Calculated properties

## vacuum-separated ZrO$_2$ (011) slab containing 8 cation planes and constructed from the non-centrosymmetric orthorhombic structure (space group Pca2_1), top and bottom surfaces each losing 2 O per 38 Å² cell and gaining 2 F per O lost, polar direction c
r2SCAN+rVV10 results
remark: not checked against measurements; it may have no barrier to the lower form; only metastable
distance between cation planes 1 and 2, counting from the positively polarised side: 1.686 Å
distance between cation planes 2 and 3, counting from the positively polarised side: 1.841 Å
distance between cation planes 3 and 4, counting from the positively polarised side: 1.801 Å
distance between cation planes 4 and 5, counting from the positively polarised side: 1.815 Å
distance between cation planes 5 and 6, counting from the positively polarised side: 1.798 Å
distance between cation planes 6 and 7, counting from the positively polarised side: 1.803 Å

## vacuum-separated HfO$_2$ (001) slab containing 2 cation planes and constructed from the non-centrosymmetric orthorhombic structure (space group Pca2_1), c is the polar axis, no adsorbates, in-plane lattice allowed to relax, areas and surface polarity labels refer to the as-cut slab
r2SCAN+rVV10 results
remark: not checked against measurements; the film left that phase as it relaxed, and what it became depends on the search
distance between cation planes 1 and 2, counting from the positively polarised side: 2.388 Å

## freestanding (100)-oriented nonpolar Pbcn Hf$_{0.5}$Zr$_{0.5}$O$_2$ thin film with a thickness of 6 cation layers, uncapped, strained -1.5% along both in-plane axes, Hf and Zr each occupying every other cation plane, face indexed on a 4.9 × 5.7 × 5.2 Å lattice
r2SCAN+rVV10 results
remark: not checked against measurements; it may have no barrier to the lower form; only metastable
distance between cation planes 1 and 2, counting from the side with the higher vacuum potential: 2.501 Å
distance between cation planes 2 and 3, counting from the side with the higher vacuum potential: 2.525 Å
distance between cation planes 3 and 4, counting from the side with the higher vacuum potential: 2.471 Å
distance between cation planes 4 and 5, counting from the side with the higher vacuum potential: 2.590 Å
distance between cation planes 5 and 6, counting from the side with the higher vacuum potential: 2.215 Å